* AlC2Hf2NV2 in P63/mmc: r2SCAN meta-GGA ΔHf -1.00 eV/atom
* K2NbO6V in R3m: r2SCAN meta-GGA ΔHf -2.59 eV/atom
* Ac2Cu in R-3m: r2SCAN meta-GGA ΔHf -0.07 eV/atom
* CaLu2C6 in I4/mmm: r2SCAN meta-GGA ΔHf -0.23 eV/atom
* PbS4SiTl2 in Cm: r2SCAN+rVV10 ΔHf -0.65 eV/atom
* N2SrZr in P4/nmm: r2SCAN meta-GGA ΔHf -1.56 eV/atom
* Cl7NbZn in P1: r2SCAN+D4 ΔHf -1.45 eV/atom
* AgMoO2(AsO4) in P212121: r2SCAN meta-GGA ΔHf -1.44 eV/atom
* CaCl6LaLi in P3: r2SCAN+rVV10 ΔHf -2.65 eV/atom
* K2BrClF2 in C2/m: r2SCAN+rVV10 ΔHf -1.99 eV/atom
* scheelite-type GeHfO4: r2SCAN+rVV10 ΔHf -2.90 eV/atom
* InNbZr2 in P4/mmm: r2SCAN meta-GGA ΔHf -0.22 eV/atom
* SnZr7 in I4/mmm: DFT-LDA ΔHf -0.17 eV/atom
* HfLi2MgS4 in I-4: r2SCAN meta-GGA ΔHf -1.61 eV/atom
* In6LuP7S28 in I-4: r2SCAN+rVV10 ΔHf -0.56 eV/atom
* GeIr2Se2S in P21: r2SCAN+rVV10 ΔHf -0.45 eV/atom
* NbScTe2 in P-6m2: r2SCAN+rVV10 ΔHf -0.77 eV/atom
* CsCuLa2S3Te in Cmcm: r2SCAN meta-GGA ΔHf -1.85 eV/atom
* Au4Ta in I4/m: r2SCAN meta-GGA ΔHf 0.03 eV/atom
* K2(ClF4)(HF2) in C2/m: HSE06 hybrid DFT ΔHf -1.77 eV/atom
* Bi2InNa in P4/mmm: r2SCAN meta-GGA ΔHf -0.16 eV/atom
* LiGaTiO4 in P4122: r2SCAN meta-GGA ΔHf -2.70 eV/atom
* AgAlSe4Sn in I-4: r2SCAN meta-GGA ΔHf -0.60 eV/atom
* RbSe6Th2 in Immm: r2SCAN+rVV10 ΔHf -1.70 eV/atom